HfZrSe2Te2 (space group #164), (0001)-plane biaxial strain: +1% by rVV10 -> density of states within about 0.2 eV of the Fermi level 0.261 states/eV per atom, energy relative to the unstrained cell 1.773 meV/atom, mean in-plane stress, positive in tension 0.997 GPa
PdAl4Si (space group #123) by PBEsol -> density of states within about 0.2 eV of the Fermi level 0.333 states/eV per atom, shear modulus (Hill average) 25.34 GPa, Young's modulus (Hill average) 70.02 GPa, elastic constant C11 123.5 GPa, elastic constant C12 98.36 GPa, elastic constant C13 83.54 GPa
WB2 (space group R-3m) by mBEEF -> density of states within about 0.2 eV of the Fermi level 0.286 states/eV per atom
WCoRu (space group #44) by PBEsol -> density of states within about 0.2 eV of the Fermi level 1.312 states/eV per atom, mean Fermi velocity 2.777 10⁵ m/s, spin polarisation near the Fermi level -17.49 %, shear modulus (Hill average) 113.1 GPa, Young's modulus (Hill average) 299.6 GPa, largest spin moment on one atom 0.788 μB
Cu6InSb (space group P-6m2) by PBEsol -> density of states within about 0.2 eV of the Fermi level 0.307 states/eV per atom
FeGaGe (space group #216) by HSEsol (remark: doubtful: a missing or small moment may come from starting with too little spin, or none) -> density of states within about 0.2 eV of the Fermi level 0.669 states/eV per atom, mean Fermi velocity 5.571 10⁵ m/s
TaMoAs2 (space group #44), (100)-plane biaxial strain: -2% by SCAN+rVV10 -> density of states within about 0.2 eV of the Fermi level 0.332 states/eV per atom, mean Fermi velocity 5.151 10⁵ m/s, energy relative to the unstrained cell 13.65 meV/atom, mean in-plane stress, positive in tension -6.592 GPa
ZrGeSb (space group #129) by HISS -> density of states within about 0.2 eV of the Fermi level 0.273 states/eV per atom
CaScAs (space group P4/nmm) by LDA -> density of states within about 0.2 eV of the Fermi level 1.054 states/eV per atom
BiCuO4 (space group #65), +1% biaxial strain parallel to (001), zero out-of-plane strain by MGGAC -> density of states within about 0.2 eV of the Fermi level 0.396 states/eV per atom
Cd4Bi (space group #164) by BEEF-vdW -> density of states within about 0.2 eV of the Fermi level 0.419 states/eV per atom
HfTaCu (space group #123) by HSE06 -> density of states within about 0.2 eV of the Fermi level 0.732 states/eV per atom
ScAg4Al (space group F-43m) by LDA (remark: doubtful) -> density of states within about 0.2 eV of the Fermi level 0.221 states/eV per atom
L12 Pt3Ag by LAK (remark: doubtful) -> density of states within about 0.2 eV of the Fermi level 0.946 states/eV per atom
MgLaCu2Ge2 (space group #164) by TM -> density of states within about 0.2 eV of the Fermi level 0.381 states/eV per atom
BaLaAu2Sn2 (space group #164), uniaxially strained by +1.5% along [0001], zero transverse strain by r2SCAN -> density of states within about 0.2 eV of the Fermi level 0.646 states/eV per atom, energy relative to the unstrained cell 1.304 meV/atom, uniaxial stress, positive in tension 0.789 GPa
WMoRu6 (space group #187) by HSEsol -> density of states within about 0.2 eV of the Fermi level 0.794 states/eV per atom
Hf4ZrN4 (space group #87) by TM -> density of states within about 0.2 eV of the Fermi level 0.419 states/eV per atom
CaCrMnP2 (space group I-4m2) by HSE06 (remark: doubtful: it relaxed to a cell whose proportions differ from the given one's by over 8%) -> density of states within about 0.2 eV of the Fermi level 0.358 states/eV per atom, spin polarisation near the Fermi level 1.13 %, largest spin moment on one atom 3.803 μB
L12 AuCu3 (space group Pm-3m) by MS-B86bl -> density of states within about 0.2 eV of the Fermi level 0.259 states/eV per atom, mean Fermi velocity 8.566 10⁵ m/s
Ti2Pt (space group #139) by rev-vdW-DF2 -> density of states within about 0.2 eV of the Fermi level 0.609 states/eV per atom, mean Fermi velocity 4.635 10⁵ m/s, shear modulus (Hill average) 73.76 GPa, Young's modulus (Hill average) 193.2 GPa, elastic constant C11 242.5 GPa, elastic constant C12 144.5 GPa
TaPSe (space group #71) by optB88-vdW -> density of states within about 0.2 eV of the Fermi level 0.369 states/eV per atom
Sr2MnO2Cl2 (space group I4/mmm), +0.8% uniaxial strain along [001] by r²SCAN+rVV10 -> density of states within about 0.2 eV of the Fermi level 0.127 states/eV per atom, spin polarisation near the Fermi level -74.06 %, largest spin moment on one atom 4.201 μB, energy relative to the unstrained cell 0.348 meV/atom, uniaxial stress, positive in tension 0.645 GPa
Sr2CaCu (space group P4mm), on the lattice of Sr2CaAu by HSE06 (remark: doubtful) -> density of states within about 0.2 eV of the Fermi level 0.857 states/eV per atom, mean Fermi velocity 3.013 10⁵ m/s